First-principles data

[r2SCAN+rVV10] clean amorphous InGaZnO4, surface In atom (bonded to 3 O, and to N of the adsorbate; 0.7 Å below the adsorbate-free surface's top heavy atom) beside intact adsorbed SiH3(NiPr2), adsorption density 0.86 nm⁻² (remark: one small patch, and a learned potential made the glass; partly dissociated, with a bond stretched by over 18%; at best metastable, as a reacted form is lower; a bond of the surface opens): shortest bond length In-O = 1.97 Å, longest bond length In-O = 2.14 Å, bond length In-N (to the adsorbate) = 2.21 Å